Simulation summary

We ran PET-OMat-S (machine-learned potential) on Al3Sc2YN6 (P-3m1, No. 164) and found that its elastic constant C44 is 137.0 GPa, its Poisson's ratio (Hill average) is 0.230, its longitudinal speed of sound in a polycrystal is 9.187 km/s, its transverse speed of sound in a polycrystal is 5.442 km/s and its elastic Debye temperature is 819.8 K.
When Zr2CuAl (I4/mmm) is calculated with GGA-PBEsol, the volume is 17.7 Å³/atom.
When SrCs2H4 (I4/mmm, No. 139) is calculated with WC, the elastic constant C13 is 6.67 GPa, the elastic constant C33 is 32.92 GPa, the elastic constant C44 is 8.57 GPa, the Poisson's ratio (Hill average) is 0.220, the longitudinal speed of sound in a polycrystal is 3.030 km/s and the transverse speed of sound in a polycrystal is 1.816 km/s.
When AlTa8 (I4/mmm, No. 139) ((001) biaxial strain, ε = -0.5%) is calculated with PET-OMAD-S (machine-learned potential), the lowest optical phonon at the zone centre (negative if imaginary) is 59.88 cm⁻¹.